{"compound": "grain-boundary Cl in fcc Cu (Σ19 symmetric tilt, (331) plane, [1-10] axis)", "system": "substituting for Cu 0.9 Å from the boundary plane, one solute atom per 1.11 nm²", "method": "r2SCAN", "remark": "this method missed its lab check", "solute binding energy relative to a substitutional site in bulk Cu, negative if bound [eV]": -0.68}